Calculated properties

* copper silicide (Cu₁₂Si₅) (R32, rhombohedral): LAK (remark: doubtful: it includes the strain energy of another functional's geometry) E_f 0.1 eV atom⁻¹
* MgTiPd4 (Cmmm): SevenNet-0 (machine-learned potential) (remark: doubtful: it relaxed to a cell whose proportions differ from the given one's by over 8%) E_f -0.6 eV atom⁻¹